Ta5NbAs3P3 in P3m1, C on the P site (site 1 of 3), sublattice concentration 1/9 by HSE06 → electronic density of states near the Fermi level (within about 0.4 eV) 0.156 states/eV per atom
Mo3Si4C7 in R3m by r2SCAN-L (remark: doubtful: it includes the strain energy of another functional's geometry) → formation energy from the elements 0.1 eV atom⁻¹
LaRhAl5 in P4/mmm, Zn on the Al site (3-fold site), sublattice concentration 1/20 by r2SCAN+SOC → substitution energy E_sub 0.5 eV
Ba2PdSe in R-3m, neutral Pd vacancy, 28-site supercell by PBEsol → average nearest-neighbor outward relaxation at the defect site 0.117 Å, largest host-atom relaxation distance 0.123 Å
MgHgSe2 in Pmn2_1 by WC → formation energy from the elements -0.8 eV atom⁻¹
Y2TaPd9 in P4/mmm, neutral Pd vacancy (site 4 of 4), 24-site supercell by r²SCAN → average nearest-neighbor outward relaxation at the defect site -0.040 Å, largest host-atom relaxation distance 0.146 Å
Ta10W in C2/m, (100) surface, 11.7 Å film by PBEsol → surface energy γ 3.0 J/m²
Ta2NiAl3 in R-3m by BEEF-vdW → electronic density of states near the Fermi level (within about 0.4 eV) 0.569 states/eV per atom
NiSe2 in P-3m1, two-dimensional crystal, 1-layer by HISS → computed smallest direct gap 1.395 eV
Y3Cu8Ga in Cm, Ta on the Y site (next to 12 Cu, 1 Ga and 3 Y), sublattice concentration 1/9 by rev-vdW-DF2 (remark: doubtful: it includes the strain energy of another functional's geometry) → substitution energy E_sub 2.0 eV
RaIrPtSe4O2 in C2 by r²SCAN → volume 23 Å³/atom
RhPt9Ni2 in P4/mmm, Mn substituting for Ni, 1 in 8 by SevenNet-0 (machine-learned potential) → substitution energy E_sub -0.9 eV